First-principles data

An O atom (bonded to 1 In, 2 Ga and 1 Zn; 3.57 Å from the defect) at an O vacancy with one H 2.5 Å away (charge -1; as H on metal; the missing O was bonded to 2 In, 1 Ga and 1 Zn; the metals nearest to the vacant site are In at 1.8 Å, In at 1.9 Å, Ga at 2.3 Å, Zn at 2.5 Å and Zn at 3.7 Å) in amorphous In-Ga-Zn oxide (In:Ga:Zn = 1:3:2) was studied in r2SCAN meta-GGA (remark: not checked against measurements; a learned potential made the glass; metals trap two of the electrons, and in HSE06 such forms are almost never as stable as charge +1; without the cell's charged background, about 0.2 eV higher per unit of positive charge; with the core hole its sign may differ), where its O 1s binding energy shift without final-state effects, relative to the O average in the defect-free film equals 0.13 eV and its O 1s binding energy shift in the initial-state approximation, relative to the same atom without the defect equals -0.08 eV. An O atom (bonded to 2 In, 1 Ga and 1 Zn; 3.89 Å from the defect) at an O vacancy holding one H (charge -1; as H on metal; the missing O was bonded to 3 Ga and 1 Zn; nearest metals Ga at 1.5 Å, Ga at 1.8 Å, Zn at 2.2 Å, Ga at 2.4 Å and Zn at 3.4 Å) in amorphous phase of In-Ga-Zn-O with 1:4:1 cation stoichiometry was studied in LAK on r2SCAN geometries (remark: such values missed their lab check; a learned potential made the glass; it may ionize in a larger cell; metals trap two of the electrons, and in HSE06 such forms are almost never as stable as charge +1), where its NQCC C_Q for ¹⁷O equals 3.29 MHz. the gas-phase oxidative addition Rh(EtCp) + CH4 → RhH(EtCp)(CH3) was studied in ωB97X-D3(BJ), where its Hirshfeld charge at the Rh center of the product equals 0.31 e. The band of the symmetric Hf-O stretch of O bonded to two Hf (mixed with the Hf-N stretch of N bonded to two C and Hf; Hf-O stretch of OH bonded to two Hf; one mode per cell) at the reacting site after the step Hf-O-H* + Hf(NMe2)4 → Hf-O-Hf(NMe2)3* + HNMe2 (earlier: HfCl4 binds at O-H and loses Cl as HCl, then H2O replaces the grafted group's Cl with OH, releasing HCl (three times)) on SiO2(101) (α-cristobalite, 4.9 single silanols/nm²) (in-plane cell area of 1.6 nm²) was studied in r2SCAN+rVV10 (remark: the product may have lower forms), where its mean length of the bonds involved in the stretch equals 1.985 Å, its bond-parallel Cartesian force constant k_∥ between the two bonded atoms equals 15.9 eV/Å² and its proportion of the band due to the named motion equals 26 %. An H atom (of a hydroxyl; nearest O at 0.966 and 2.51 Å; its O has Ga at 1.93 Å (which has 4 O), Ga at 2.15 Å (6 O)) at interstitial H (charge -1; as a hydroxyl; nearest metals Ga at 2.5 Å, Ga at 2.7 Å, Ga at 3.1 Å, Ga at 3.3 Å and Ga at 3.3 Å) in amorphous Ga-Zn mixed oxide with a molar Ga-to-Zn ratio of 2:1 was studied in LAK on r2SCAN geometries (remark: such values missed their lab check, which had only other elements; a learned potential made the glass; metals trap two of the electrons; includes a lasting rearrangement of the glass), where its ²H quadrupole coupling C_Q (eQV_zz/h) equals 0.304 MHz and its EFG asymmetry parameter η equals 0.05. Within PBE0-D3(BJ)//ωB97X-D3(BJ), the gas-phase ion-pair formation e⁻ + Zr(NCO)(NMe2)3 → Zr(NMe2)3⁺ + NCO⁻ + e⁻ (remark: not checked against measurements) is found to have a reaction threshold energy from thermochemistry at 0 K of 7.11 eV. Li-doped antipolar orthorhombic Pbca HfO2 with 6.25% Li on the cation sites and 4.69% charge-compensating O vacancies on the O sites (0 GPa, Hf30Li2O61 quasirandom supercell, single configuration) was studied in DFT (PBEsol) (remark: not checked against measurements), where its shortest pseudocubic lattice parameter equals 4.978 Å, its length of the middle pseudocubic axis equals 5.085 Å and its largest pseudocubic lattice parameter equals 5.203 Å. Within PBEsol on HSE06 geometries, Mo on Sn's site in rutile SnO2 (P42/mnm) (charge +1, spin 1/2, about D2h symmetry, nucleus: Sn with 6 O at 2.05 to 2.10 Å, 3.21 Å from the atom with the most spin, mean of 2 alike) (remark: the isotropic part lacks core polarization) is found to have an isotropic ¹¹⁹Sn hyperfine coupling constant A_iso of -1839 MHz and an A_dip(¹¹⁹Sn) (A∥ = A_iso + 2A_dip) of -14.5 MHz. Within BEEF-vdW on rev-vdW-DF2 geometries, an ordered monolayer of the sulfonic acid C8H18O3S (R-SO3H → RSO3* + H*, R = octyl, H* on a surface anion) on clean β-Ga2O3 (010) surface (coverage 1.46 molecules nm⁻², 1 per surface cell) (remark: not checked against measurements; the uncoated surface has a lower, rebuilt form) is found to have an energy change per molecule on reaction of the gas with the uncoated surface (negative if energy is released) of -3.61 eV. the oxidation of the Si-Si bond in the SiH3-SiH3 cluster (a model for silicon) by the HO2⁻ anion in aqueous medium (with 6 more explicit water molecules and 1 mol dm⁻³ etchant, oxidation in more than one step, not the most favourable route found) was studied in ωB97M-V/C-PCM//B3LYP-D4 (remark: this method missed its lab check), where its Gibbs free energy of activation ΔG‡ at 25 °C for the greatest climb from the reactants or any previously reached minimum equals 60.9 kJ mol⁻¹. Within HSE06 hybrid DFT, a Si vacancy with added 2 H near the interface of Si4O5N2 on Si(001) (3.4 Å deep in Si, measured from interface 1) (remark: one site in one model) is found to have an integrated spin density in charge state +2 of 0.00 Bohr magnetons. Within B3LYP-D4/C-PCM, the third transition state for Si–N bond cleavage by aqueous HF2⁻ in the silicon nitride cluster model SiF3-N(SiH3)2 (6 further explicit waters, etchant at 1 mol/L, associative path; at this point: 2 H transfers) is found to have a r(Si–N_leaving) of 1.887 Å and a magnitude of the imaginary frequency ν‡ of 539 1/cm.